compound & space group & case & theory & Voronoi spin population of the atom [electrons] \\
\hline
HfZrO4 & Pc & C_O–Mg_Hf, polar orthorhombic phase, Hf and Zr in alternate (001) planes, charge -1, spin 1/2, on the O site with 2 Hf and 1 Zr at a mean 2.11 Å, about C1 symmetry, nucleus: Hf with 6 O at 2.10 to 2.38 Å and 1 C at 2.21 Å, 2.21 Å from the atom with the most spin & DD-PBE0 on HSE06 geometries & 0.051 \\